First-principles data

r2SCAN on HSE06 geometries predicts that a nearest-neighbor Y_Hf–F_O pair in monoclinic hafnium oxide [P21/c] (charge +1, spin 1/2, on the O site with 3 Hf at a mean 2.08 Å, about C1 symmetry, nucleus: O with 3 Hf at 2.06 to 2.17 Å, 2.51 Å from the atom with the most spin) (remark: in a test radical the isotropic part was over 25% off the all-electron value) has a ¹⁷O isotropic hyperfine coupling constant of -37.2 MHz and an A_dip(¹⁷O) (A∥ = A_iso + 2A_dip) of -32.9 MHz.
HSE06 hybrid DFT predicts that N on O's site next to Nb on Zr's site in monoclinic ZrO2 [P21/c] (charge -1, spin 1/2, on the O site with 4 Zr at a mean 2.21 Å, about C1 symmetry, nucleus: O with 2 Zr at 2.03 to 2.07 Å and 1 Nb at 2.12 Å, 2.12 Å from the atom with the most spin) has a ¹⁷O isotropic hyperfine coupling constant of 2.41 MHz, an A_dip(¹⁷O) (A∥ = A_iso + 2A_dip) of -2.32 MHz, a ¹⁷O quadrupole coupling constant of 1.11 MHz, an electric field gradient asymmetry parameter of 0.79 and a net unpaired spin inside the atomic Voronoi polyhedron of 0.020 electrons.
PBEsol on HSE06 geometries gives a nearest-neighbor La_Zr–La_Hf pair in ordered Hf0.5Zr0.5O2 [Pc] (polar orthorhombic phase, Hf and Zr in alternate (001) planes, charge -1, spin 1/2, about C1 symmetry, nucleus: O with 2 Hf at 2.14 to 2.21 Å, 1 O at 2.26 Å and 1 Zr at 2.26 Å, with the most spin) (remark: this charge is never the stable one; the defect's images may have set the spin's place) a ¹⁷O isotropic hyperfine coupling constant of -35.3 MHz, an A_dip(¹⁷O) (A∥ = A_iso + 2A_dip) of -71.1 MHz, a ¹⁷O quadrupole coupling constant of -6.25 MHz and a net unpaired spin inside the atomic Voronoi polyhedron of 0.458 electrons.
HSE06 hybrid DFT gives Si on Ga's site next to Zn on Ga's site in beta-Ga2O3 [C2/m] (charge +1, spin 1/2, on the Ga site with 4 O at a mean 1.84 Å and the Ga site with 4 O at a mean 1.84 Å, about C1 symmetry, nucleus: O with 2 Ga at 1.91 to 2.03 Å and 1 Zn at 2.02 Å, with the most spin) a ¹⁷O isotropic hyperfine coupling constant of -69.3 MHz, an A_dip(¹⁷O) (A∥ = A_iso + 2A_dip) of -113 MHz, a ¹⁷O quadrupole coupling constant of -9.82 MHz, an electric field gradient asymmetry parameter of 0.29, a net unpaired spin inside the atomic Voronoi polyhedron of 0.724 electrons and a l = 0 projected spin population in the atom's PAW sphere of 0.014 electrons.
PBEsol on HSE06 geometries gives an Ag_Ti center in rutile titanium dioxide (charge 0, spin 1/2, about D2h symmetry, nucleus: O with 2 Ti at 1.89 to 1.90 Å and 1 Ag at 2.09 Å, 2.09 Å from the atom with the most spin, mean of 2 alike) (remark: this charge is never the stable one) a ¹⁷O isotropic hyperfine coupling constant of -70.5 MHz, an A_dip(¹⁷O) (A∥ = A_iso + 2A_dip) of -22.8 MHz, a ¹⁷O quadrupole coupling constant of -4.77 MHz and a net unpaired spin inside the atomic Voronoi polyhedron of 0.155 electrons.
DD-PBE0 on HSE06 geometries predicts that a Ge_La center in hexagonal lanthanum oxide [P-3m1] (charge -2, spin 1/2, about C1 symmetry, nucleus: O with 1 Ge at 1.98 Å and 5 La at 2.61 to 2.97 Å, 1.98 Å from the atom with the most spin) (remark: this charge is never the stable one) has a ¹⁷O isotropic hyperfine coupling constant of -5.03 MHz, an A_dip(¹⁷O) (A∥ = A_iso + 2A_dip) of -7.17 MHz, a ¹⁷O quadrupole coupling constant of -3.26 MHz and a net unpaired spin inside the atomic Voronoi polyhedron of 0.058 electrons.
HSE06 hybrid DFT predicts that a nearest-neighbor Si_Hf–B_Si pair in hafnon (hafnium silicate) (charge -2, spin 1/2, about Cs symmetry, nucleus: O with 1 B at 1.54 Å, 1 Si at 1.75 Å and 1 Hf at 2.20 Å, 1.75 Å from the atom with the most spin, mean of 2 alike) has a ¹⁷O isotropic hyperfine coupling constant of -15.5 MHz, an A_dip(¹⁷O) (A∥ = A_iso + 2A_dip) of -5.78 MHz, a ¹⁷O quadrupole coupling constant of 4.81 MHz, an electric field gradient asymmetry parameter of 0.59, a net unpaired spin inside the atomic Voronoi polyhedron of 0.030 electrons and a l = 0 projected spin population in the atom's PAW sphere of 0.002 electrons.
HSE06 hybrid DFT predicts that a nearest-neighbor N_O–F_O pair in α-alumina (charge -1, spin 1/2, about C1 symmetry, nucleus: O with 4 Al at 1.82 to 2.11 Å, 2.11 Å from the atom with the most spin) (remark: this charge is never the stable one) has a ¹⁷O isotropic hyperfine coupling constant of -89.6 MHz, an A_dip(¹⁷O) (A∥ = A_iso + 2A_dip) of -5.32 MHz, a ¹⁷O quadrupole coupling constant of 2.25 MHz, an electric field gradient asymmetry parameter of 0.40, a net unpaired spin inside the atomic Voronoi polyhedron of 0.048 electrons and a l = 0 projected spin population in the atom's PAW sphere of 0.009 electrons.